Crystal  Case  Theory  Remark  ΔE_seg from a substitutional site in bulk MoSi₂ (negative = attractive) [eV]
substitutional Mo on the Si sublattice at the (211) twin boundary in C11b MoSi₂  substituting for Si 1.9 Å from the boundary plane, one antisite atom per 0.85 nm²  r²SCAN  not checked against measurements  -1.55